Computed values

With PBEsol, we obtain for La4CuIn3 (space group Pmm2, No. 25) (-1% uniaxial strain along [010]) a volume of 29.5 Å³/atom.

Calculations on MgBeSnPbP2As2 (space group P1, No. 1) with r²SCAN yield a volume of 24.1 Å³/atom.